crystal; symmetry; case; method; result
KNa2Au3As2; R-3m; -; r²SCAN; "lattice constant a 5.829 Å; lattice constant c 19.59 Å"
YZrSe3; P21/m; -; r²SCAN; "lattice constant a 7.809 Å; lattice constant b 3.886 Å; lattice constant c 8.077 Å; density 5.701 g/cm³; mean distance to the nearest neighbour 2.724 Å; β of the conventional cell 97.67 °"
rhombohedral Rb4CdP2; R-3m, No. 166; Ba_{Rb} defect (9-fold site), 1 in 16; r²SCAN; "lattice constant a 5.920 Å; lattice constant c 28.11 Å; mean distance from the doped site to its 9 nearest neighbours 3.659 Å; change in volume per atom -0.123 %"
cubic K2NiPbN6O12; Fm-3, No. 202; Se_{N} defect, 1 in 12; HSE; "lattice constant a 10.80 Å; mean distance from the doped site to its 2 nearest neighbours 1.654 Å; change in volume per atom 3.417 %"